Calculated properties

compound, symmetry, theory, remark, net moment [μB/atom]
rubidium antimonide RbSb, P212121, PBE, -, 0.0
Ni2ZnAl, P-3m1, r²SCAN, -, 0.0
strontium calcium hafnium oxide SrCaHf2O6, R3, r²SCAN, -, 0.0
SrLa4Sb4Te, I4/mmm, r²SCAN, -, 0.0
barium silver hydride Ba2AgH5, P4/mmm, HSE06, -, 0.0
barium calcium tungsten oxide Ba2CaWO6, R-3, r²SCAN, -, 0.0
Sr2CuF6, Cmce, r2SCAN+rVV10, the magnetic order is undecided, 0.1
cadmium cobalt oxide CdCoO3, Pnma, r²SCAN, the magnetic order is undecided, 0.0
scandium iron phosphide ScFe6P4, P-6m2, r²SCAN, -, 0.0
lanthanum nickel oxide La4Ni3O12, R-3, r2SCAN+U, the magnetic order is undecided, 0.0
Ca6MgHg2, I4/mcm, r²SCAN, -, 0.0
Sc3FeC4, Immm, PBE, -, 0.0
Sr2MgWO6, C2/m, r²SCAN, -, 0.0
magnesium ruthenium tin antimonide Mg2Ru5Sn2Sb, Cm, r²SCAN, -, 0.0
BaFeO2F, Pma2, r²SCAN, -, 0.0
thallium radium oxide Tl2Ra2O5, Cc, PBE, -, 0.0